Computed values

AlN [F-43m], -0.75% uniaxial strain along [111] / PET-OMat-S (machine-learned potential) / energy difference ΔE with respect to the unstrained lattice: 0.783 meV per atom / tension-positive uniaxial stress: -3.095 GPa
ordered Hf0.4Ti0.6C [R-3m], +0.5% biaxial strain in the (0001) plane / PET-MAD-S 1.6 (machine-learned potential) / energy difference ΔE with respect to the unstrained lattice: 0.908 meV per atom / avg. in-plane stress (+ = tension): 2.601 GPa
Al2 Ga1 In1 N4 [P3m1], +2% biaxial strain in the (0001) plane / PET-OMat-S+D3(BJ) (machine-learned potential) / energy difference ΔE with respect to the unstrained lattice: 10.39 meV per atom / avg. in-plane stress (+ = tension): 6.718 GPa
Se4 Sn1 Zr1 [P-3m1], +2.4% biaxial strain in the (0001) plane / PBE+D3(BJ) / energy difference ΔE with respect to the unstrained lattice: 10.24 meV per atom / avg. in-plane stress (+ = tension): 2.748 GPa
Ni3Sn2Sb2 [C2/m], +2% biaxial strain in the (100) plane, other dimensions held / PET-OMAD-S (machine-learned potential) / energy difference ΔE with respect to the unstrained lattice: 10.09 meV per atom / avg. in-plane stress (+ = tension): 4.300 GPa
Pb2Sn4S3Se3 [Pm], -1% uniaxial strain along [001] / LDA / energy difference ΔE with respect to the unstrained lattice: 0.399 meV per atom / tension-positive uniaxial stress: -0.549 GPa
rhombohedral GaLaO3 [R-3c], +1.2% biaxial strain in the (0001) plane / r2SCAN / energy difference ΔE with respect to the unstrained lattice: 4.087 meV per atom / avg. in-plane stress (+ = tension): 4.596 GPa
As2 Ga4 In1 Sb3 [I-4m2], +0.8% biaxial strain in the (001) plane / PBEsol / energy difference ΔE with respect to the unstrained lattice: 0.821 meV per atom / avg. in-plane stress (+ = tension): 0.652 GPa
Ba3 Cd1 F8 [Pm], -1.2% uniaxial strain along [100] / PBEsol / energy difference ΔE with respect to the unstrained lattice: 0.628 meV per atom / tension-positive uniaxial stress: -0.746 GPa
Al3 As2 P1 [I-4m2], +2.25% uniaxial strain along [100] / PET-MAD-S 1.6+D3(BJ) (machine-learned potential) / energy difference ΔE with respect to the unstrained lattice: 3.617 meV per atom / tension-positive uniaxial stress: 2.398 GPa
InS (indium monosulfide), ultrathin sheet, +1.5% biaxial strain in its plane / PET-OMat-S (machine-learned potential) / energy difference ΔE with respect to the unstrained lattice: 3.386 meV per atom / mean normal membrane stress (tension positive): 1.053 N/m
Fe1 Ni1 [R-3m], +1.5% biaxial strain in the (0001) plane, other dimensions held / PBEsol (remark: doubtful) / energy difference ΔE with respect to the unstrained lattice: 6.479 meV per atom
O6 Sr2 Ti1 Zr1 [Fm-3m], +1% biaxial strain in the (111) plane / r2SCAN / energy difference ΔE with respect to the unstrained lattice: 2.435 meV per atom / avg. in-plane stress (+ = tension): 3.220 GPa
In3GaO6 [R3], -0.8% biaxial strain in the (0001) plane / PBEsol / energy difference ΔE with respect to the unstrained lattice: 1.836 meV per atom / avg. in-plane stress (+ = tension): -2.781 GPa
ordered Hg0.5Zn0.5S [P3m1], +2% uniaxial strain along [11-20], other dimensions held / PBE / energy difference ΔE with respect to the unstrained lattice: 2.048 meV per atom / tension-positive uniaxial stress: 1.542 GPa
6H-silicon carbide, -0.8% biaxial strain in the (0001) plane / PET-OMAD-S (machine-learned potential) / energy difference ΔE with respect to the unstrained lattice: 2.415 meV per atom / avg. in-plane stress (+ = tension): -4.724 GPa